First-principles data

formula & space group & case & theory & remark & energy of formation [eV/atom] \\
\hline
SnW3 & Pm-3n & - & r2SCAN & - & 0.39 \\
ZnCdCa2Se4 & Pmm2 & - & SOGGA & - & -1.05 \\
Pt2RhRuFe2 & P4mm & 1 + 1 superlattice & r2SCAN & not the ground state; doubtful & -0.10 \\
Co3NiCa4 & Pmm2 & - & BEEF-vdW & doubtful: it includes the strain energy of another functional's geometry & 0.11 \\
NbNiPt & Pmmm & 1 + 1 superlattice & r2SCAN & - & -0.52 \\
AuNi2YLa & Pmma & 2 + 2 superlattice & PBEsol & - & -0.56 \\
Ba2CPNIBr & Pm & 2 + 2 superlattice & PBEsol & - & -1.24 \\
PdNiCo4Zr4 & Pmmn & 2 + 2 superlattice & PET-OMat-S (machine-learned potential) & - & -0.37 \\